Computed values

Within DD-RSH-CAM+SOC, La$_2$Br$_4$ICl (Amm2) is found to have a calculated lowest direct bandgap of 4.205 eV.
ZnBeSe$_2$ (P-4m2) (+1% [001] uniaxial strain) was studied in HSE, where its calculated lowest direct bandgap equals 3.478 eV.
Tl$_3$NaBr$_4$ (Cmmm) (+2% [010] uniaxial strain) was studied in r2SCAN0+SOC, where its calculated lowest direct bandgap equals 3.350 eV.
GaSc$_3$N$_4$ (Pmmm) (biaxial ε$_∥$ = +0.8%, (010) plane) was studied in vdW-DF-cx, where its calculated lowest direct bandgap equals 0.481 eV.
Cd$_2$RbBO$_3$Br$_2$ (R32) was studied in HSE, where its calculated lowest direct bandgap equals 4.667 eV.
Within DD-r2SCANH, Zn$_3$AsI$_3$ (Pm) is found to have a calculated lowest direct bandgap of 3.045 eV.
Within DFT-LDA, IrRbS$_2$ (R3m) is found to have a calculated lowest direct bandgap of 1.177 eV.
ThNa$_2$P$_2$ (P-3m1) (+3% [0001] uniaxial strain) was studied in HSE, where its calculated lowest direct bandgap equals 2.256 eV.